Simulation summary

[DFT-HSE06] an N vacancy near the interface of pseudomorphic Al0.5Ga0.5N on GaN(0001), 6.2 Å into the GaN from interface 2, the N face, (000-1), of GaN against Al0.5Ga0.5N, at a site bonded to 4 Ga (remark: one site in one model; a metastable level; this method missed its lab check): Fermi level position above the Al0.5Ga0.5N VBM where the stable charge state changes between +2 and +1 = 0.63 eV, (+2/+1) charge transition level below the CBM of Al0.5Ga0.5N = 3.51 eV